[ωB97X-D3(BJ)] intermediate of the gas-phase ligand exchange Nb(N(CH3)2)5 + BH3 → NbH(N(CH3)2)4 + BH2N(CH3)2, S = 0, new bonds formed and old bonds not yet broken: B–N separation for the bond created by the reaction = 1.57 Å, B-N Mayer bond order (bond formed by the reaction) = 0.74